Task: estimate the hybrid DFT (HSE06) result for the (B_N–N_B) defect complex in h-boron nitride (at the measured lattice, charge -1, spin 1/2, about C1 symmetry, nucleus: B with 3 N at 1.41 to 1.43 Å, 2.37 Å from the atom with the most spin) (remark: this charge is never the stable one).
Answer: ¹¹B quadrupolar coupling constant CQ 3.70 MHz, quadrupolar asymmetry parameter ηQ 0.05, Voronoi atomic spin population ρ 0.034 electrons, s-orbital spin population in the atom's PAW sphere 0.001 electrons and site-projected net spin of p character (PAW sphere) 0.019 electrons